First-principles data

Calculations on Ga2 Si1 Te5 (P2₁, monoclinic) with r2SCAN+rVV10 yield a volume of 31 Å³ per atom.
Calculations on SrInO2(NO2) (P-1) with r²SCAN yield a volume of 14 Å³ per atom.
With r2SCAN+rVV10, we obtain for Co1 Mg1 Te3 (P2₁, monoclinic) a volume of 26 Å³ per atom.
Calculations on N2 O5 Zr1 (Imm2, orthorhombic) with r2SCAN+rVV10 yield a volume of 14 Å³ per atom.
With r²SCAN, we obtain for K4 Li1 N3 Sn2 (P4₁2₁2, tetragonal) a volume of 29 Å³ per atom.
With r2SCAN+rVV10, we obtain for Cs3 Pb2 Rb1 Si1 Sn1 (Cc, monoclinic) a volume of 45 Å³ per atom.
Calculations on Cs1 Fe1 O2 (Cmce, orthorhombic) with r2SCAN+U yield a volume of 20 Å³ per atom.
With r²SCAN, we obtain for La1 Ni8 (R3̄m, rhombohedral) a volume of 13 Å³ per atom.
With r²SCAN, we obtain for Mn1 N2 Sc1 (P2₁/c, monoclinic) a volume of 10 Å³ per atom.
With r²SCAN, we obtain for Al2 O5 Zr1 (Cmcm, orthorhombic) a volume of 10 Å³ per atom.
With r²SCAN, we obtain for O6 Ru1 V1 Y1 (Pmna, orthorhombic) a volume of 12 Å³ per atom.
Calculations on wurtz-stannite Ag₂CdGeS₄ with r²SCAN yield a volume of 23 Å³ per atom.